compound  space group  system  functional  remark  result
bare (111)-oriented iridium surface  -  C atom (bonded to F and 2 C, and to Ir of the surface; one of 2 alike) of intact adsorbed hexafluorobutadiene, at a coverage of 0.98/nm²  r2SCAN ΔSCF on r2SCAN+rVV10 geometries  not checked against measurements  core-level C 1s binding-energy shift (relative to C bonded to 2 C and F in gaseous C4F6, after adding the adsorbate-free surface's work function) -3.31 eV; initial-state part of the C 1s shift (relative to C bonded to 2 C and F in gaseous C4F6, after adding the adsorbate-free surface's work function) 0.07 eV; final-state (screening) part of the C 1s shift (relative to C bonded to 2 C and F in gaseous C4F6, after adding the adsorbate-free surface's work function) -3.38 eV
rearranged form of bare monoclinic HfO2(001), after replacing 11.4 O per nm² by 2 F each  -  reaction O(surface) + F2(g) → 2 F(surface) + 1/2 O2(g), 1.05 nm² cell  HSE06//r2SCAN+rVV10  not checked against measurements; a rebuilt layer, which a real surface needn't reach  mean ΔE_rxn from zero up to this coverage -4.89 eV
L12 Al3Sc(111) / 4 atomic planes of bcc W(110) / L12 Al3Sc(111) junction  -  aligned leads, parallel close-packed directions, layers given bottom to top with 3, 12 and 3 surface cells, strained no more than 2.6%  r²SCAN  an idealized interface  net Bader charge per unit area on the bottom Al3Sc layer 7.2 e/nm²; areal Bader charge density of the W -14.3 e/nm²; Q_Bader/A of the upper Al3Sc 7.2 e/nm²
amorphous Si3N4, surface groups: 4.3 NH2/nm² + 4.3 NH/nm²  -  reaction butanal → C4H8O* (in which the surface's Si-N bond parts), A = 1.16 nm² per cell  r2SCAN+rVV10  one patch of a glass that a learned potential made; the slab has a lower form  dTS(O–Si) of the bond formed in the reaction 2.53 Å; dTS(C–N) of the bond formed in the reaction 1.55 Å; Si–N separation at the saddle point for the bond that breaks 1.89 Å; lower bound for the imaginary normal-mode frequency of the first-order saddle point 144 1/cm; zero-point energy correction to the transition-state energy relative to the separated reactants 0.10 eV
Lu-substituted Ga0.75Sc0.25N in the rocksalt structure (Lu cation-site fraction 4.17%)  -  unstressed, disorder represented by a single Ga34Sc12Lu2N48 quasirandom cell  LDA  the same calculation in HSE06 missed its lab check  calculated bandgap energy (counting any defect levels) 1.34 eV
hydroxylated monoclinic ZrO2(-111), with 4.5 bridging OH per nm²  -  etch step HCl(g) → Cl (on 1 Zr) + H (on 1 O) (HCl splitting its H-Cl bond, starting over Zr and O), 1.33 nm² cell  r2SCAN+rVV10  -  zero-point term in the energy of reaction, referenced to the separated reactants 0.15 eV
amorphous SiOₓ with x = 1.75 (modelled as Si40O70)  -  one Ar atom, at one cell's bottleneck, in a ring of 7 Si and 7 O atoms, centred 1.89 Å from the nearest atom of the undisturbed glass, closest contact Ar to O 2.57 Å, at the transition state  r2SCAN+rVV10  the glass is a bond-switching model  highest harmonic frequency from the guest-only partial Hessian 260 1/cm; 2nd highest harmonic vibrational wavenumber of the guest in the rigid glass 150 1/cm
film of HfO2 on SiO2-covered Si(001)  -  O atom (bonded to 2 Si at 1.65 to 1.66 Å with an angle of 141°; 2.1 Å from the defect's centre; 0.1 Å into the Si from the Si/SiO2 interface at the channel's upper face) at a Si dangling bond (backed by two Si and one O) with added F (charge 0; 0.2 Å into the Si from the Si/SiO2 interface at the channel's upper face) in a stack  PBEsol ΔSCF on HSE06 geometries  atoms' shifts narrowly missed their lab check; one small model of the interface; includes this model's interface dipole  O 1s binding energy shift with respect to the average peak position within the amorphous SiO2 on top of the channel without the defect -0.83 eV; initial-state part of the O 1s shift (relative to the mean line inside the amorphous SiO2 on the channel's upper face without the defect) 0.22 eV; final-state (screening) part of the O 1s shift (relative to the mean line inside the amorphous SiO2 on the channel's upper face without the defect) -1.05 eV
gaseous RuF⁺  -  quintet, cation of: ruthenium monofluoride  ωB97X-D3(BJ)  -  charge on the Ru atom from Hirshfeld population analysis (HPA) 1.17 e; charge on the F atom from Hirshfeld population analysis (HPA) -0.17 e; Ru Hirshfeld spin population 3.62; F Hirshfeld spin population 0.39
ZrO2 in the monoclinic P21/c phase with cation-site fractions of 3.12% Gd and 3.12% Ga and a compensating O-site vacancy fraction of 1.56%  -  unstressed, disorder represented by a single Zr30GdGaO63 quasirandom cell  r2SCAN+rVV10  -  mean Z* of Gd 3.99 e; mean Z* of Zr 5.26 e; mean Z* of Ga 3.58 e; mean Z* of O -2.63 e
adsorbed Co(CO)4 on Co/Si-terminated CoSi2(110)  -  -  detailed balance with unit sticking on optB88-vdW//rev-vdW-DF2  the same calculation in rev-vdW-DF2 missed its lab check on binding energies; a pose with a barely broken bond is lower; some starts fell apart, so it may be short-lived  log10(k_des/s⁻¹) at 200 °C 0.9; log10(k_des/s⁻¹) at 300 °C 4.0; log10(k_des/s⁻¹) at 400 °C 6.2
Ru(0001) with 1 ML of H in fcc sites  -  C atom (bonded to 2 H and 2 C; one of 2 alike) of intact adsorbed BuNH2, at a coverage of 0.99/nm²  RPBE ΔSCF on r2SCAN+rVV10 geometries  its lab check passed, but had no case like this; the hole is probably overscreened in this small cell  C 1s BE (vs. EF, one-point calibration to experiment) 284.88 eV
gaseous SiH2Et2  -  name: diethylsilane  ωB97M-V//ωB97X-D3(BJ)  -  C 2p contribution to the orbital from which the electron is removed in vertical ionisation 62 %; H 1s contribution to the orbital from which the electron is removed in vertical ionisation 18 %; Si 3p contribution to the orbital from which the electron is removed in vertical ionisation 16 %; root-mean-square radius of the orbital emptied on vertical ionisation 2.0 Å
a-InGaZnO4 (low density, 5.24 g/cc)  -  O atom (bonded to 2 Ga and 1 Zn at 1.82 to 1.96 Å), quenched sample no. 4, free of defects  HSE06 on r2SCAN geometries  such values missed their lab check; a learned potential made the glass  ¹⁷O NMR quadrupolar coupling parameter C_Q 4.44 MHz
the C11b WSi2(110) / one sheet of graphene / C11b WSi2(110) junction  -  listed from the bottom up, matched at 4:13:4 surface cells, strained by up to 1.2%, each crystal's close-packed rows turned from the last one's by 16° then 16°, taking the sheet's zigzag rows  r2SCAN+rVV10  the same calculation in r2SCAN missed its lab check; an idealized interface; a lower structure may exist  work of adhesion (between the graphene and the upper WSi2) 0.50 J/m²
gas-phase reaction NH3 + Si(OCH3)(OSiH3)3 → CH3OH + Si(NH2)(OSiH3)3  -  second reactant: a molecular model of a methoxy group; surface modeled: silica  ωB97M-V//ωB97X-D3(BJ)  not checked against measurements  298 K reaction enthalpy 48.2 kJ/mol; ΔrG(100 °C, 1 bar) 42.6 kJ/mol; ΔrG(200 °C, 1 bar) 40.1 kJ/mol; ΔrG(300 °C, 1 bar) 37.4 kJ/mol; ΔrG(400 °C, 1 bar) 34.6 kJ/mol
zinc-blende InAs  F-43m  interstitial K, with the pure elements as reservoirs  HSE06  a lower state may be missing; not checked against measurements  E_form (EF at midgap) 0.88 eV; favoured charge state with the Fermi energy at the middle of the band gap 1 e; formation energy (charge +1, Fermi level at VBM) 0.67 eV
a-InGaZnO (In:Ga:Zn = 3:1:2)  -  O atom (bonded to 1 In and 2 Ga; 3.50 Å from the defect) at an O vacancy (charge 0; the missing O was bonded to 2 In and 1 Ga; nearest metals In at 1.7 Å, In at 1.9 Å, Ga at 2.3 Å, In at 3.3 Å and In at 3.7 Å)  r²SCAN  such values missed their lab check; a learned potential made the glass; it may ionize in a larger cell  ¹⁷O NMR quadrupolar coupling parameter C_Q 5.06 MHz; asymmetry parameter η of the electric field gradient tensor 0.14
bare (111)-oriented copper surface  -  surface Cu atom (bonded to H and 9 Cu, and to Si of the adsorbate; level with the adsorbate-free surface's top heavy atom; one of 3 alike) beside intact adsorbed Si3H8, at a coverage of 1.14/nm²  r2SCAN on r2SCAN+rVV10 geometries  partly dissociated, with a bond stretched by over 18%  ground-state QTAIM charge of Cu 0.01 e; QTAIM charge of Cu in the presence of the core hole, including the hole's charge 0.52 e; CLS_max − CLS_min for Cu 2p3/2 over like atoms (initial state) 0.21 eV
bare W(110)  -  hexafluoroacetylacetone (enol) adsorbed, 1.13 nm² cell  r2SCAN+rVV10  -  shortest O–W distance between the molecule and the surface (O in the molecule, W in the surface) 2.00 Å; shortest C–W distance between the molecule and the surface (C in the molecule, W in the surface) 2.18 Å; shortest F–W distance between the molecule and the surface (F in the molecule, W in the surface) 2.53 Å; largest O-C bond stretch on adsorption 14 %; net Bader charge on the adsorbed molecule -1.67 e
gaseous AsOCl3  -  name: trichlorooxoarsenic  ωB97X-D3(BJ)  -  As-O internuclear distance 1.597 Å; center–ligand internuclear distance R(As–Cl) 2.112 Å; Cl–As–Cl interatomic angle 103 deg; Cl-As-O bond angle (min.) 115 deg; maximum Cl-As-O angle 116 deg
film of Hf0.5Zr0.5O2 on SiO2-covered Si(001)  -  O atom (bonded to 2 Si at 1.64 to 1.65 Å with an angle of 167°; 2.6 Å into the amorphous SiO2 from the Si/SiO2 interface at the channel's lower face) in a stack  PBEsol ΔSCF on HSE06 geometries  atoms' shifts narrowly missed their lab check; one small model of the interface  O 1s CLS (ref. mean BE inside a-SiO2 on the upper channel surface) 0.15 eV; O 1s ΔBE (initial-state part, ref. mean BE inside a-SiO2 on the top side of the channel) 0.33 eV; final-state term of ΔBE(O 1s) vs. avg. BE inside a-SiO2 on the channel's top side -0.18 eV
(100) face of β-ZrF4  -  ligand transfer F* + AlCl(CH3)2 → CH3* + AlFCl(CH3), which hands CH3 to a top Zr atom (originally bonded to 6 F), surface area of 1.54 nm² per cell  transition-state theory on rev-vdW-DF2//r2SCAN+rVV10  r2SCAN+rVV10 missed its lab check on barriers; a higher saddle may lie on the way; the barrier may be largely the molecule's release from another site; the products lie above the transition state  lg(r/s⁻¹) per free surface site at 250 °C, starting from the gas at a pressure of 1 Torr 3.8; lg(r/s⁻¹) per free surface site at 350 °C, starting from the gas at a pressure of 1 Torr 3.0; log10 of the first-order rate constant in s⁻¹ for reaction of the adsorbed reactant at 150 °C 1.8; log10 of the first-order rate constant in s⁻¹ for reaction of the adsorbed reactant at 250 °C 3.8; log10 of the first-order rate constant in s⁻¹ for reaction of the adsorbed reactant at 350 °C 5.2
ZnO  -  S(O)–F(O) complex, charge +1, atom: F with 4 Zn at 2.16 to 2.17 Å, part of the defect  r2SCAN ΔSCF  such values missed their lab check, which had only other elements  F 1s core-level shift with respect to F_O in the +1 charge state -0.02 eV; initial-state component of the F 1s XPS chemical shift, referenced to fluorine substituting for oxygen in the +1 charge state -0.01 eV; core-hole screening contribution to the F 1s binding-energy shift with respect to substitutional F_O with charge +1 -0.01 eV
amorphous TiO2 with 4.1 OH per nm²  -  bis(ethylcyclopentadienyl)ruthenium adsorbed on a full inhibitor layer of aniline (bound by aniline + OH* → C6H6N* + H2O; 2.7 per nm²), less one molecule per cell,, 1.46 nm² cell  r2SCAN+rVV10  not checked against measurements; one patch of a glass that a learned potential made  adsorption energy for molecular (undissociated) adsorption, negative if favorable -1.14 eV
YSi  Cmcm  C(Si) defect  RPBE + defect scattering theory  not checked against measurements; another form has nearly the same energy  isotropic average of the dilute-limit defect resistivity per at.% 25.0 μΩ cm per at.%
α-cristobalite SiO2(101) with 4.9 Q³ silanols/nm²  -  C atom (in C5H7HfO2; bonded to H, 2 C and Hf; one of 5 alike) of the adsorbed product of the step O-Hf(C5H5)(NMe2)(OH)* + H2O → O-Hf(C5H5)(OH)2* + HNMe2 (earlier: HfCp(NMe2)3 binds at O-H and loses NMe2 as HNMe2, then H2O replaces the grafted group's NMe2 with OH, releasing HNMe2), at a coverage of 0.61/nm²  HSE06 ΔSCF on r2SCAN+rVV10 geometries  not checked against measurements; the product may have lower forms  C 1s CLS (zero at C attached to H, 2 C and Hf in gas-phase Hf(C5H5)(NMe2)3) 0.62 eV
dissociative ionization of gas-phase HCOCl by electron impact to give HCO⁺ + Cl + 2e⁻  -  -  ωB97M-V//ωB97X-D3(BJ)  not checked against measurements  0 K thermochemical threshold energy 11.74 eV
gaseous Al(Me-amd)(C2H5)2  -  10 Pa in 100 Pa of N2, Me-amd: N,N'-dimethylacetamidinate  unimolecular rate theory on PBE0-D3(BJ)  the same calculation in ωB97M-V missed its lab check on main-group rates  log10 of the total unimolecular decomposition rate constant in s⁻¹ at 100 °C, one-step channels -15.3; log10 of the total unimolecular decomposition rate constant in s⁻¹ at 200 °C, one-step channels -9.3; log10 of the total unimolecular decomposition rate constant in s⁻¹ at 300 °C, one-step channels -5.3; log10 of the total unimolecular decomposition rate constant in s⁻¹ at 400 °C, one-step channels -2.5; temperature at which the total single-step unimolecular decomposition rate constant reaches 0.01 s⁻¹ 425 °C
CH3OH(a) → CH3O(a) + H(a) on the Si-terminated (10-12) face of NbSi2  -  -  harmonic transition-state theory on RPBE//rev-vdW-DF2  -  log10 k_fwd (s⁻¹) at 200 °C 7.6; log10 k_fwd (s⁻¹) at 300 °C 8.4; log10 k_fwd (s⁻¹) at 400 °C 9.0; log10 of the reverse reaction rate per site in s⁻¹ at unit coverages and 300 °C -1.3; log10 of the reaction probability per incident gas molecule at 300 °C -7.6
Ge–Cl bond scission in Ge(OH)3-Cl by F⁻(aq)  -  associative attack at 1 molar etchant, with 3 more water molecules included explicitly  LC-ωPBE-D3(BJ)/SMD//B3LYP-D4  this method missed its lab check  Gibbs free energy of the reactant complex relative to the separated reactants at 25 °C 13.8 kJ/mol; free energy of the Ge–F bond-forming transition state TS1 relative to the isolated reactants at 25 °C 30.6 kJ/mol; ΔG(INT) vs. separated reactants (adduct, 25 °C) -3.7 kJ/mol; ΔG of TS2 vs. separated reactants (Ge–Cl cleavage, 25 °C) 5.0 kJ/mol; free energy of the product complex with respect to the isolated reactants at 25 °C -9.2 kJ/mol
aqueous [TiO(H2P2O7)(H2O)3]  -  distorted octahedral, singlet, ligand bound by 2 phosphoryl O, protonated at phosphoryl O ×2; ligand, in any protonation state: pyrophosphate  ωB97M-V/SMD//B3LYP-D4 with no outer waters  -  ε_HOMO -11.109 eV; LUMO energy (may be a diffuse state) 0.355 eV; solvation free energy (continuum model) -363.1 kJ/mol; dipole moment μ 29.20 D